{"formula": "sudburyite (PdSb)", "sg": "P63/mmc", "xc": "DFT-r2SCAN", "color coordinate L*": 87, "a*": -3, "CIELAB b*": 11, "C* value in CIELAB color space": 11}
{"formula": "hexagonal Zr2Mo3Ir", "sg": "P6_3/mmc, #194", "xc": "DFT-r2SCAN", "color coordinate L*": 81, "a*": 2, "CIELAB b*": 0.00, "C* value in CIELAB color space": 2}